First-principles data

Q: What does r²SCAN give for TiGeO4 (Cmmm, #65)?
A: The shear elastic modulus is 134 GPa and the modulus of elasticity in tension is 338 GPa.

Q: What does r²SCAN give for ReCoBe (Imma)?
A: The shear elastic modulus is 153 GPa and the modulus of elasticity in tension is 386 GPa.

Task: estimate the r²SCAN result for GaAl(PO4)2 (P3_121, #152).
Answer: shear elastic modulus 31 GPa and modulus of elasticity in tension 73 GPa

Task: estimate the r²SCAN result for CaMg2Sb2 (P-3m1).
Answer: shear elastic modulus 30 GPa and modulus of elasticity in tension 72 GPa

Task: estimate the GGA-PBEsol result for MnPd3Zn12 (P4/mmm, #123).
Answer: shear elastic modulus 45 GPa and modulus of elasticity in tension 122 GPa

Q: What does r²SCAN give for OsSbTe (P21/c)?
A: The shear elastic modulus is 90 GPa and the modulus of elasticity in tension is 220 GPa.

Q: What does r²SCAN give for B20 TcSi?
A: The shear elastic modulus is 107 GPa and the modulus of elasticity in tension is 280 GPa.

Task: estimate the r²SCAN result for LaNi2GaGe (P4/nmm) (no spin).
Answer: shear elastic modulus 34.9 GPa and modulus of elasticity in tension 95.1 GPa

Q: What does r²SCAN give for Ni4Au2Si7 (C2/m, #12)?
A: The shear elastic modulus is 73 GPa and the modulus of elasticity in tension is 191 GPa.

Task: estimate the r2SCAN+U result for pyroxene CaNiGe2O6.
Answer: shear elastic modulus 55 GPa and modulus of elasticity in tension 143 GPa

Task: estimate the r2SCAN+rVV10 result for Tl2Ge2Se5 (C2/c, #15).
Answer: shear elastic modulus 10 GPa and modulus of elasticity in tension 27 GPa

Task: estimate the r²SCAN result for NaMgAs (F-43m, #216).
Answer: shear elastic modulus 30 GPa and modulus of elasticity in tension 74 GPa

Q: What does r²SCAN give for GdNiSi2 (Cmcm)?
A: The shear elastic modulus is 74 GPa and the modulus of elasticity in tension is 186 GPa.

Task: estimate the r2SCAN+U+rVV10 result for Li2Cu5Si4O14 (P-1, #2).
Answer: shear elastic modulus 54 GPa and modulus of elasticity in tension 136 GPa

Task: estimate the r²SCAN result for filled skutterudite LaFe4As12.
Answer: shear elastic modulus 97 GPa and modulus of elasticity in tension 229 GPa

Task: estimate the r2SCAN+rVV10 result for Rb2Mg2S3 (C2/m).
Answer: shear elastic modulus 16 GPa and modulus of elasticity in tension 40 GPa

Q: What does r²SCAN give for MgTi4N5 (Immm, #71)?
A: The shear elastic modulus is 201 GPa and the modulus of elasticity in tension is 483 GPa.

Task: estimate the r²SCAN result for Nb3AlC2 (P6_3/mmc, #194).
Answer: shear elastic modulus 149 GPa and modulus of elasticity in tension 362 GPa

Task: estimate the r2SCAN+rVV10 result for Rb3GaF6 (Fm-3m, #225).
Answer: shear elastic modulus 12 GPa and modulus of elasticity in tension 32 GPa

Q: What does r²SCAN give for RbSrBO3 (P2_13, #198)?
A: The shear elastic modulus is 8 GPa and the modulus of elasticity in tension is 23 GPa.

Q: What does r²SCAN give for CsCl-type ThSb?
A: The shear elastic modulus is 39 GPa and the modulus of elasticity in tension is 102 GPa.

Q: What does r²SCAN give for Hf2Co (I4/mcm, #140)?
A: The shear elastic modulus is 41 GPa and the modulus of elasticity in tension is 111 GPa.

Task: estimate the r²SCAN result for Co3RuGa4 (Pmmm, #47).
Answer: shear elastic modulus 100 GPa and modulus of elasticity in tension 252 GPa

Task: estimate the r²SCAN result for Ta2Mo3 (I4/mmm).
Answer: shear elastic modulus 100 GPa and modulus of elasticity in tension 264 GPa